Computed values

Calculations on LiRuNiGa in F-43m with SevenNet-l3i5 (machine-learned potential) yield a G_Hill of 42.10 GPa, an E_Hill of 116.5 GPa, a second-order elastic constant C11 of 196.5 GPa, a second-order elastic constant C12 of 152.6 GPa, a second-order elastic constant C44 of 64.99 GPa and a largest normal-mode wavenumber at the simulation cell's Brillouin-zone center of 429.5 cm-1.